- NH2/NH-terminated β-Si3N4(0001) with 6.0 NH2 nm⁻² and 6.0 NH nm⁻², surface N atom (bonded to H and Si, and to Si of the adsorbate; donating an H bond to N; 0.1 Å above the adsorbate-free surface's top heavy atom) beside the adsorbed product of the step N-H* + SiH(NMe2)3 → N-SiH(NMe2)2* + HNMe2, adsorbed at an areal density of 0.67/nm²: PBEsol ΔSCF on r2SCAN+rVV10 geometries (remark: its lab check passed, but had no case like this; the product may have lower forms) N 1s BE (vs. E_vac of the adsorbate-free surface, one-point calibration to experiment) 401.48 eV, N 1s CLS relative to the substrate component 0.93 eV
- α-cristobalite SiO2(101) with 4.9 single silanols per nm², N atom (in C10H24N3W; bonded to 2 C and W) of the adsorbed product of the step O-H* + W(NtBu)2(NMe2)2 → O-W(NtBu)2(NMe2)* + HNMe2, coverage 0.61 per nm²: HSE06 ΔSCF on r2SCAN+rVV10 geometries (remark: its lab check passed, but had no case like this; the product may have lower forms) N 1s BE (vs. E_vac of the adsorbate-free surface, one-point calibration to experiment) 404.15 eV
- bare Ru(0001), N atom (in C8H24N4Ta; bonded to 2 C and Ta) of the adsorbed product of the step Ta(NMe2)5 → Ta(NMe2)4* + NMe2*, coverage 0.99 per nm²: PBEsol ΔSCF on r2SCAN+rVV10 geometries (remark: its lab check passed, but had no case like this; the product may have lower forms; the hole is probably overscreened in this small cell; a charge-transfer final state, so the main line may lie higher) N 1s core-electron binding energy (CEBE) from EF on a scale anchored to one measured line 398.35 eV
- bare (-111) surface of monoclinic HfO2, N atom (bonded to 2 C and Hf, and to Hf of the surface; N-C 1.47 Å, N-Hf 2.28 Å, N-surface Hf 2.29 Å) of intact adsorbed HfCp(NMe2)3, adsorbed at an areal density of 0.76/nm²: r2SCAN ΔSCF on r2SCAN+rVV10 geometries (remark: its lab check passed, but had no case like this) N 1s BE (vs. E_vac of the adsorbate-free surface, one-point calibration to experiment) 402.93 eV